Calculated properties

[r²SCAN+rVV10] orthorhombic Gd₃FeO₆ (Cmc2₁, No. 36): average volume per atom = 13.8 Å³/atom
[r²SCAN+rVV10] rhombohedral InSnS₃ (R3̄, No. 148): G-modulus = 18 GPa, Young's modulus = 48 GPa
[r²SCAN+rVV10] monoclinic SrCaLaBiO₆ (Pc, No. 7): incompressibility = 123 GPa
[r²SCAN+rVV10] tetragonal Li₂HfP₂ (P4̄m2, No. 115): G-modulus = 25 GPa, Young's modulus = 65 GPa
[HSE06] tetragonal CaZr(AsO₄)₂ (I4̄m2, No. 119): theoretical energy gap = 5.82 eV
[r2SCAN] tetragonal Fe₃AlSi₂ (P4/mmm, No. 123): incompressibility = 247 GPa
[r2SCAN] tetragonal Ta₂ReB₂ (301) (P4/mbm, No. 127): vacuum work function = 4.44 eV
[r2SCAN] triclinic Mg₃Fe₃(PO₄)₄ (010) (P1, No. 1): surface energy σ = 0.70 J m-2
[a photodiode's simulation (drift-diffusion, with HSE06's gap and carriers and r²SCAN+rVV10's spectrum)] chalcopyrite ZnSiAs2 (I-42d): bandwidth-efficiency product (BEP) = 0.00 GHz, photodiode quantum efficiency (QE) at 850 nm = 0.00 %
[r²SCANh, of the electrons alone, at long wavelengths] hexagonal YInO₃ (P6₃cm, No. 185): Δn = 0.026, refraction index = 1.960
[r2SCAN] orthorhombic Er₃Ag₂Ga₉ (Immm, No. 71) (remark: 4f levels left out): theoretical energy gap = 0.00 eV
[r²SCAN+rVV10] trigonal Ti₃Se₂S₄ (P3m1, No. 156): average volume per atom = 20.2 Å³/atom